At the SCAN level, Zr$_7$ScPb$_8$ in Cm, No. 8 (remark: doubtful: it includes the strain energy of another functional's geometry) shows an energy of mixing ΔE$_{mix}$ (reference states: ScPb and ZrPb, both in space group Pnma) of -3.011 meV per atom.
According to MS-B86bl, Zr5Sc3Pb8 in Cm (remark: doubtful: it includes the strain energy of another functional's geometry) has an energy of mixing ΔE$_{mix}$ (reference states: ScPb and ZrPb, both in space group Pnma) of -1.800 meV per atom.